DFT results

GaN, Ga-site Mn, charge +1, spin 3/2, about Cs symmetry, nucleus: Ga with 4 N at 1.93 to 2.00 Å, 3.16 Å from the atom with the most spin, mean of 2 alike
functional: PBEsol on HSE06 geometries
⁶⁹Ga nuclear quadrupole coupling eQV_zz/h: 15.8 MHz
spin-up minus spin-down electron count in the atom's Voronoi cell: 0.007 electrons